Calculated properties

HSE06 predicts that Bi2Sn3Te6 (space group R-3m) has a calculated electronic band gap of 0.6 eV.
r2SCAN gives an isolated H impurity in Ti5Si2C3 MAX phase a ΔH_sol(H on C site) of 0.85 eV, an enthalpy of solution of H substituting for C at the solubility limit of 1.57 eV and a relaxation volume of H on the C site of -0.8 Å^3.
r2SCAN gives NaZr4Se8 (space group R-3m, #166) an elastic shear modulus of 18 GPa and a Young's modulus (Y) of 43 GPa.
the study of adsorption in HSE06 (starting from r2SCAN's structures) gives the (001) surface of SrPd2Zn2 (space group I4/mmm) a hybrid-DFT (HSE06) adsorption energy for *H of -0.399 eV.
HSE06 gives Zn3Te2Se (space group Cc) a calculated smallest direct band-gap energy Eg,dir of 2.22 eV and a calculated band gap with SOC of 1.98 eV.
r2SCAN gives Ca3Cu4Sn4 (space group Immm, #71) an elastic shear modulus of 35 GPa and a Young's modulus (Y) of 88 GPa.
r2SCAN+rVV10 predicts that LaBiS3 (space group Pnma) has a calculated electronic band gap of 1.8 eV.
r2SCAN predicts that U3Co2Ni4 (space group Cmcm, #63) has a formation enthalpy of -0.2 eV per atom.